{"compound": "ordered LuIn0.5Ga0.5CO", "space_group": "#156", "method": "PBEsol", "theoretical minimum direct energy gap [eV]": 1.071}
{"compound": "BeZn3Se4", "space_group": "#215", "system": "-3% uniaxial strain along [001]", "method": "HSE06", "theoretical minimum direct energy gap [eV]": 2.866, "mh* (harmonic average over directions) [mₑ]": 0.375, "energy relative to the unstrained structure [meV/atom]": 3.582, "uniaxial normal stress (compression negative) [GPa]": -1.716}
{"compound": "Y5AgSe8", "space_group": "#82", "method": "LDA", "theoretical minimum direct energy gap [eV]": 1.718}
{"compound": "PbGeAs2", "space_group": "#122", "method": "PBE0", "remark": "doubtful: the run may have ended in a false, metastable or unconverged electronic or spin state", "theoretical minimum direct energy gap [eV]": 0.230}